Compound, Space group, Case, Method, Remark, Result
Ba2RuPbS6, P4/mmm, at 2 GPa, mBEEF, -, N(E) within ~0.2 eV of EF 0.378 states/eV per atom; largest atomic spin magnetic moment 1.995 μB
Co3Ni, P-6m2, -, mBEEF, doubtful: it includes the strain energy of another functional's geometry, formation energy per atom -0.03 eV per atom
Sc4Sb2AsP, P-3m1, -, HISS, -, average volume per atom 22.4 Å³ per atom
Sc3PbO, Pm-3m, -, SevenNet-l3i5 (machine-learned potential), -, Voigt–Reuss–Hill shear modulus 47.19 GPa; E_Hill 121.6 GPa; C11 158.4 GPa; C12 64.71 GPa; C44 47.43 GPa; VRH Poisson's ratio 0.289
Ti5Co2, C2/c, at 15 GPa, HSEsol, "doubtful: the average over energy may be far from the value at the Fermi level itself, and can even change the other way", N(E) within ~0.4 eV of EF 0.424 states/eV per atom
CuCdGaS3, Cm, P1 order with 57% unlike pairs, HSE06, -, calculated density 4.501 g/cm3; mean NN distance 2.324 Å; unit-cell parameter a 6.792 Å; b lattice parameter 11.67 Å; lattice constant c 6.809 Å; β (conventional cell) 110.8 °
YRu, R-3m, -, PBEsol, -, N(E) within ~0.2 eV of EF 0.717 states/eV per atom; average vF 5.670 10⁵ m/s; Voigt–Reuss–Hill shear modulus 30.55 GPa; E_Hill 83.75 GPa; energy relative to the CsCl-type phase 340.9 meV per atom; VRH Poisson's ratio 0.371
FePd5Sb, P4/mmm, -, AM05, -, magnetic moment per atom 0.00 μB per atom